Formula & Symmetry & Case & Functional & Remark & Result \\
\hline
Pt3TiNi2Al9 & R3 & - & SevenNet-l3i5 (machine-learned potential) & - & E_f -0.73 eV/atom \\
Ni3C & P6322 & (11-20) face, 9.0 Å film & PET-OMat-S (machine-learned potential) & - & surface energy 2.26 J/m^2 \\
B2 VTc & - & cadmium replacing technetium (Cd(Tc)), 1 in 16 & vdW-DF3-opt2 & doubtful: it includes the strain energy of another functional's geometry & substitutional energy 2.31 eV \\
cubic BaSnO3 & - & lithium replacing tin (LiSn), 1 in 8 & r2SCAN+D3(BJ) & - & net μ_spin per cell 3 μ_B; largest local magnetic moment (spin contribution) 0.293 μ_B \\
V2PdAgS4 & P-3m1 & (11-20) face, 6.2 Å film & HSE06 & - & computed band-gap energy 0.00 eV \\
VPtGa & I4mm & (110) surface, 5.9 Å film & HSEsol & - & work function φ 4.44 eV \\
CoCu2Al8 & C2/m & (001) surface, 5.0 Å film & HSEsol & doubtful: it includes the strain energy of another functional's geometry & surface energy 1.17 J/m^2 \\
Sn2GeSe6 & C2/m & sheet, 1 layer & PBEsol+D3 & - & computed band-gap energy 0.44 eV \\
Rb2ZnGeSe4 & I-42m & - & DD-r2SCANH & - & computed largest gap near EF 3.450 eV; computed highest occupied to lowest unoccupied eigenvalue gap 3.450 eV \\
Mo4S2Se3Te3 & P1 & Cl substituting for Te (site 3 of 3), 1 in 6 & HSE06+D3(BJ) & doubtful: a missing or small moment may come from starting with too little spin, or none & substitutional energy 0.47 eV \\
ZnGeSn2O6 & R3 & Bi substituting for Ge, 1 in 4 & HSE06 & - & computed largest gap near EF 1.768 eV; computed highest occupied to lowest unoccupied eigenvalue gap 0.000 eV \\
IrRhAl4 & - & (010) film, about 7 Å thick (on the ordered crystal's own axes), with Ni for the outermost Al & LDA & - & magnetic moment 0.12 Bohr magnetons per atom \\
LaScO3 & P21/m & (001) face, 19.2 Å film & SevenNet-l3i5+D3(BJ) (machine-learned potential) & - & surface energy 0.80 J/m^2 \\
CuAgAu2O4 & P21/m & - & LDA & doubtful: it includes the strain energy of another functional's geometry & E_f -0.27 eV/atom \\
VP2S6 & R3 & sheet, 1 layer & rVV10 & - & cleaving energy 0.35 J/m^2 \\
LaAuSi & P-6m2 & (11-20) surface, 4.3 Å film & MS1 & doubtful: it includes the strain energy of another functional's geometry & surface energy 1.26 J/m^2 \\
MgCuSnS4 & Imma & neutral sulfur on the copper site (SCu), 28-atom cell & r2SCAN & doubtful: the cell, or its vacuum, may be too small for this result & mean density of states in a window of roughly ±0.4 eV centred on EF 0.417 states/eV per atom \\
Sc5Se4 & I4/m & tellurium replacing selenium (TeSe), 1 in 12 & PBEsol & - & mean density of states in a window of roughly ±0.4 eV centred on EF 0.817 states/eV per atom \\
Fe3Co2Pt7Ni2 & P4/mmm & - & EAM (force field) & - & bulk modulus B0 219 GPa \\
NbPd2 & Immm & (010) surface, 11.7 Å film & PBEsol & - & work function φ 4.47 eV \\
ordered Mg0.75Hg0.25Se & P-43m & - & r2SCAN & - & bulk modulus B0 50 GPa \\
CaPd2InGa & P4/nmm & (100) face, 6.5 Å film & PET-OMat-S (machine-learned potential) & - & surface energy 0.80 J/m^2 \\
Cd2HgZn3Te6 & P31m & - & HSE06 & - & electron effective mass m* 0.10 m₀ \\
RuRhCoAl & P3m1 & (11-20) face, 5.4 Å film & r2SCAN+rVV10 & - & surface energy 2.59 J/m^2 \\